Calculated properties

## single Pt adatom on monolayer h-BN, adsorption only, no surface reaction
HSE06+D3(BJ)//r²SCAN+rVV10 results
remark: the same calculation in r2SCAN+rVV10 missed its lab check
binding energy relative to the free atom (positive = bound): 1.49 eV

## single Ni adatom on α-cristobalite SiO2(101) with 4.9 F per nm², adsorption only, no surface reaction
r²SCAN+rVV10 results
remark: this method missed its lab check; an atom lies within the surface
binding energy relative to the free atom (positive = bound): 0.84 eV